{"formula": "hexafluoroacetylacetone (enol) adsorbed on fluorinated bixbyite Y2O3(111), with 3.1 bridging F per nm²", "case": "coverage 0.52 per nm², intact", "xc": "r²SCAN+rVV10", "remark": "at best metastable, as a reacted form is lower in r2SCAN+rVV10", "largest-magnitude change in C-F bond length on adsorption (signed) [Å]": 0.060}
{"formula": "OH-terminated α-cristobalite SiO₂(101) with 4.9 OH nm⁻² as single silanols", "case": "reaction O-GaMe2* + AcOH → O-GaMe(OAc)* + CH4 (co-reactant's ligand exchange; following O-H* + GaMe3 → O-GaMe2* + CH4; the grafted Ga is bonded to one O and one OH of the surface), 1.63 nm² surface cell", "xc": "r²SCAN+rVV10", "remark": "not checked against measurements; includes a rearrangement after desorption", "ΔE_des (gaseous product) [eV]": -0.21}
{"formula": "amorphous InGaZnO₄ surface with 6.9 OH groups per nm²", "case": "band of the Ga-O stretch of OH bonded to Ga (the higher in wavenumber of 2 such; one mode per cell) at the reacting site before the step O-H* + TiCl4 → O-TiCl3* + HCl, 1.2 nm² supercell", "xc": "PBEsol", "remark": "not checked against measurements; one small patch, and a learned potential made the glass; rough, from few k-points", "in-plane IR intensity per cell (x + y) [km/mol]": 71}
{"formula": "single Re atom adsorbed on clean RuAl(110)", "xc": "RPBE", "remark": "the same calculation in r2SCAN+rVV10 missed its lab check on metal adatoms", "adsorption energy relative to the free atom (negative = bound) [eV]": -4.866}
{"formula": "a Si dangling bond (backed by three C) with P in place of the Si near the interface of nitrided SiO2 on the polar faces of 4H-SiC", "case": "0.7 Å into the 4H-SiC from interface 1, the Si face, (0001), of 4H-SiC against nitrided SiO2", "xc": "HSE06", "remark": "one site in one model", "net spin magnetic moment in charge state 0 [Bohr magnetons]": 0.00, "d(P–C), shortest bond of the P atom, q = 0 [Å]": 1.899, "IAO charge of the P atom, charge state 0 [e]": 0.54}
{"formula": "amorphous In-Ga-Zn oxide (In:Ga:Zn = 3:1:2)", "case": "O atom (of a hydroxyl; neighbours Zn at 1.92 Å (which has 4 O), In at 2.18 Å (7 O), In at 2.57 Å (6 O); H at 0.993 Å; 0.99 Å from the defect) at an O vacancy holding two H (charge +2; as one H on metal and a hydroxyl; the missing O was bonded to 1 In and 2 Zn; nearest metals Zn at 1.9 Å, Zn at 2.0 Å, In at 2.1 Å, In at 3.3 Å and Ga at 3.4 Å)", "xc": "LAK ΔSCF on r²SCAN geometries", "remark": "a learned potential made the glass; without the cell's charged background, about 0.2 eV higher per unit of positive charge", "O 1s chemical shift in binding energy, referenced to the average of all O sites in the defect-free film [eV]": 1.40}
{"formula": "missing oxygen atom in amorphous In-W-Zn oxide with In, W and Zn in the atomic ratio 3:1:2", "case": "EF = E_CBM, μ = ½E(O₂)", "xc": "r2SCAN", "remark": "a learned potential made the glass; not checked against measurements; single trapped electrons weren't searched, and may be lower in hybrids; some of its traps are shallow in r2SCAN, and may ionise in a larger cell; at some sites another trap is over 1 eV lower", "σ of the defect formation energy E^f over all sampled sites for q = 0 [eV]": 0.46}
{"formula": "In₂O₃ (Ia-3) doped with silicon to 4.8×10²⁰ cm⁻³ (1.56% of the indium sites)", "case": "ordered neutral dopants, site CN = 6 (O neighbors), undoped-host lattice (r2SCAN), site sym. -3, w/o SOC", "xc": "LAK on r²SCAN geometries", "remark": "not checked against measurements; another form is close in energy, and other methods may prefer it", "n/ND": 1}
{"formula": "Zr in place of one Cu atom 3.7 Å below the Cu(110) surface", "xc": "BEEF-vdW on rescaled rev-vdW-DF2 geometries", "remark": "the same calculation in rev-vdW-DF2 missed its lab check on pure metals", "E_sub (Zr replacing Cu, solid Zr and Cu as references) [eV]": 0.45}
{"formula": "W(CO)₆ on the fluorinated (111) surface of bixbyite In₂O₃ carrying 3.4 bridging F atoms per nm²", "case": "molecular adsorption, coverage 0.56 nm⁻²", "xc": "r²SCAN+rVV10", "shortest O-In bond length between adsorbate and surface [Å]": 2.60, "largest-magnitude change in W-C bond length on adsorption (signed) [Å]": -0.030, "largest-magnitude change in C-O bond length on adsorption (signed) [Å]": 0.013}
{"formula": "Hf₀.₅Zr₀.₅O₂, tetragonal, S.G. P42/nmc, cation sites 6.25% Sr and 6.25% W", "case": "stress-free, Hf₁₄Zr₁₄Sr₂W₂O₆₄ SQS supercell, one configuration", "xc": "HSE06 on r²SCAN+rVV10 geometries", "remark": "not checked against measurements; the tetragonal cell is distorted, and is tetragonal only on average", "highest occupied state relative to that of the ferroelectric Pca2_1 phase (anion alignment) [eV]": -0.06, "conduction-band offset relative to the polar Pca21 phase (anion-aligned) [eV]": 0.21}
{"formula": "3C-silicon carbide", "sg": "No. 216", "case": "Si-site Sc (ScSi), net magnetization 1 μB (q = 0), 0 μB (q = -1)", "xc": "HISS", "total mass-weighted distortion ΔQ (0/-1) [amu^½ Å]": 1.19, "max. atomic displacement, 0/-1 [Å]": 0.16}
{"formula": "Al₇BN₈", "sg": "No. 8", "case": "interstitial Fe (Feᵢ), atomically ordered alloy", "xc": "DD-RSH-CAM", "remark": "a lower state may be missing; the carriers may be the host's own; a charge may not be stable; this method missed its lab check", "minimum stable charge state [e]": -3}
{"formula": "monoclinic zirconium dioxide", "case": "O-site Cl next to interstitial F (Cl_{O}–Fᵢ), ground-state configuration in each charge state", "xc": "DD-r²SCAN", "remark": "not checked against measurements", "lowest principal value of the force dipole tensor at defect charge q = +2, Fermi level at the top of the valence band (positive when it dilates the crystal) [eV]": 8.8, "middle eigenvalue of the elastic dipole tensor, charge state +2, EF at the valence band maximum (positive for lattice expansion) [eV]": 17.2, "highest elastic dipole principal value for the defect with charge +2, Fermi level at the top of the valence band (expansion positive) [eV]": 29.1}
{"formula": "m-ZrO₂(-111) fluorinated to 18.0 F per nm²", "case": "reaction Zr* + 4 F* + Htfac(g) → Zr vacancy + ZrF3(tfac)(g) + HF(g) (tfac = trifluoroacetylacetonate) at a top Zr atom (originally bonded to 6 F; already out on the surface, 6.4 Å from its lattice site), after surface restructuring, in a cell of 1.33 nm²", "xc": "rev-vdW-DF2//r²SCAN+rVV10", "remark": "r2SCAN+rVV10 missed its lab check on which materials etch; the surface has many rebuilt forms, and lower ones may exist; the surface is metastable, as it has a lower form", "overall reaction energy, normalized per atom removed [eV]": 2.00}
{"formula": "bare wurtzite ZnO(10-10)", "case": "etch step NF3(g) → F (on 1 Zn) + F (on 2 Zn) + NF (on 1 O), with the surface's Zn-O formed, and Zn-O parted (NF3 breaking its N-F bond), 1.34 nm² cell", "xc": "HSE06-D3(BJ)//r²SCAN+rVV10", "remark": "not checked against measurements; a lower path may exist", "reaction barrier measured from the adsorbed initial state [eV]": 0.75, "transition-state energy minus the sum of the isolated reactant energies [eV]": 0.45, "backward barrier [eV]": 3.10, "overall forward barrier (maximum energy rise between any two states in reaction order) [eV]": 0.75}